DFT results

With DFT (r2SCAN), we obtain for MgRh2CuB in P4/mmm a permittivity at 633 nm (ε1) of -0.49 and a permittivity at 633 nm (ε2) of 16.
With DFT (r2SCAN), we obtain for Nb1 Ru2 Zr3 in P4/mmm, #123 a permittivity at 633 nm (ε1) of -2.3 and a permittivity at 633 nm (ε2) of 26.
With DFT (r2SCAN), we obtain for La3 Si4 Zn2 in C2/m, #12 a permittivity at 633 nm (ε1) of -0.22 and a permittivity at 633 nm (ε2) of 16.
With DFT (r2SCAN), we obtain for PtCu2Zn in Pmmn a permittivity at 633 nm (ε1) of -8.9 and a permittivity at 633 nm (ε2) of 18.
With DFT (r2SCAN), we obtain for Al1 Hf3 O1 in Cmcm, #63 a permittivity at 633 nm (ε1) of 3.2 and a permittivity at 633 nm (ε2) of 16.
With DFT (r2SCAN), we obtain for Ag4 Al2 Ba3 in C2/m, #12 a permittivity at 633 nm (ε1) of -5.0 and a permittivity at 633 nm (ε2) of 11.
With DFT (r2SCAN), we obtain for SrPd3Ga5 in Cmcm a permittivity at 633 nm (ε1) of -9.1 and a permittivity at 633 nm (ε2) of 15.
Calculations on NiRh4Ir5 in P4/mmm with DFT (r2SCAN) yield a permittivity at 633 nm (ε1) of -30 and a permittivity at 633 nm (ε2) of 37.
Calculations on In3 La3 Pt1 Rh2 in P-62m, #189 with DFT (r2SCAN) yield a permittivity at 633 nm (ε1) of 3.0 and a permittivity at 633 nm (ε2) of 20.
With DFT (r2SCAN), we obtain for Al4 Ca5 Ga1 Si5 in P-6m2, #187 a permittivity at 633 nm (ε1) of 6.8 and a permittivity at 633 nm (ε2) of 9.2.
Calculations on NaAu2Sb2 in C2/m with r²SCAN+rVV10 yield a permittivity at 633 nm (ε1) of 6.1 and a permittivity at 633 nm (ε2) of 17.
With DFT (r2SCAN), we obtain for As2 Ir1 La2 O2 Rh1 in P-4m2, #115 a permittivity at 633 nm (ε1) of 9.6 and a permittivity at 633 nm (ε2) of 4.9.
Calculations on SrY4Se5 in C2/m with r²SCAN+rVV10 yield a permittivity at 633 nm (ε1) of -4.2 and a permittivity at 633 nm (ε2) of 2.6.
Calculations on Ag4 Al3 Zn2 in C2/m, #12 with DFT (r2SCAN) yield a permittivity at 633 nm (ε1) of -14 and a permittivity at 633 nm (ε2) of 28.
With DFT (r2SCAN), we obtain for Au2 Mg2 Sr1 in I4/mmm, #139 a permittivity at 633 nm (ε1) of -13 and a permittivity at 633 nm (ε2) of 14.
Calculations on Ag4 Ca1 La1 Mg2 in R-3m, #166 with DFT (r2SCAN) yield a permittivity at 633 nm (ε1) of -12 and a permittivity at 633 nm (ε2) of 10.
Calculations on O1 Sc2 Zr1 in Cmmm, #65 with DFT (r2SCAN) yield a permittivity at 633 nm (ε1) of -0.54 and a permittivity at 633 nm (ε2) of 15.
With DFT (r2SCAN), we obtain for AgGa2Al3 in C2/m a permittivity at 633 nm (ε1) of -40 and a permittivity at 633 nm (ε2) of 32.
With r²SCAN+rVV10, we obtain for Sr2CaAg3Bi4 in P-4m2 a permittivity at 633 nm (ε1) of 11 and a permittivity at 633 nm (ε2) of 14.
With DFT (r2SCAN), we obtain for Ag1 Rh4 Sc5 in P4/mmm, #123 a permittivity at 633 nm (ε1) of -5.9 and a permittivity at 633 nm (ε2) of 9.1.
Calculations on Cs1 Pt1 Sn2 in Cmcm, #63 with DFT (r2SCAN) yield a permittivity at 633 nm (ε1) of 0.26 and a permittivity at 633 nm (ε2) of 14.
Calculations on Al3 Pt4 Y1 in R-3m, #166 with DFT (r2SCAN) yield a permittivity at 633 nm (ε1) of -11 and a permittivity at 633 nm (ε2) of 22.
Calculations on La5 S1 Sb4 in I4/m, #87 with r²SCAN+rVV10 yield a permittivity at 633 nm (ε1) of 8.7 and a permittivity at 633 nm (ε2) of 8.3.
Calculations on Mn2Cm2O7 in Fd-3m, #227 with r²SCAN+U yield a permittivity at 633 nm (ε1) of 6.2 and a permittivity at 633 nm (ε2) of 4.4.
Calculations on Al1 Sb3 Ti5 in P63/mcm, #193 with DFT (r2SCAN) yield a permittivity at 633 nm (ε1) of -0.66 and a permittivity at 633 nm (ε2) of 18.
With DFT (r2SCAN), we obtain for Rh5 Sc6 in Immm, #71 a permittivity at 633 nm (ε1) of -3.4 and a permittivity at 633 nm (ε2) of 10.
With DFT (r2SCAN), we obtain for CaAu4Al in Cmcm a permittivity at 633 nm (ε1) of -20 and a permittivity at 633 nm (ε2) of 14.
Calculations on Ag1 La2 Ni4 Si3 in P-4m2, #115 with DFT (r2SCAN) yield a permittivity at 633 nm (ε1) of 0.06 and a permittivity at 633 nm (ε2) of 18.
With DFT (r2SCAN), we obtain for B6 Ni3 Tb2 in Cmmm, #65 a permittivity at 633 nm (ε1) of -5.1 and a permittivity at 633 nm (ε2) of 18.
Calculations on La4SiTeSe2 in P2/m with r²SCAN+rVV10 yield a permittivity at 633 nm (ε1) of 3.2 and a permittivity at 633 nm (ε2) of 6.0.
Calculations on U3Fe2Si7 in Cmmm with DFT (r2SCAN) yield a permittivity at 633 nm (ε1) of 7.1 and a permittivity at 633 nm (ε2) of 26.
With DFT (r2SCAN), we obtain for B4 Mn2 Ti1 in Immm, #71 a permittivity at 633 nm (ε1) of 3.0 and a permittivity at 633 nm (ε2) of 24.